DFT results

| Compound | Symmetry | Case | Functional | Typical distance from Ir to the nearest Ir [Å] | Typical distance from Ir to the nearest Al [Å] | Typical distance from Al to the nearest Al [Å] |
|---|---|---|---|---|---|---|
| cubic aluminium | Fm-3m | Ir randomly substituted for Al, 2.9 for every 100 atomic sites of the perfect crystal | DFT-PBEsol | 4.34 | 2.70 | 2.79 |